Zr(CH3C(CH2)CH3)Cl3 adsorbed on Al-terminated D023-ZrAl3(110) by rev-vdW-DF2 => shortest adsorbate-to-substrate Zr–Al bond distance 2.88 Å, shortest adsorbate-surface Zr-Zr bond length 2.99 Å, shortest adsorbate-to-substrate C–Al bond distance 2.09 Å, shortest adsorbate-to-substrate Cl–Al bond distance 2.41 Å, intra-adsorbate Zr–C bond length 2.56 Å, intra-adsorbate Zr–H bond length 2.24 Å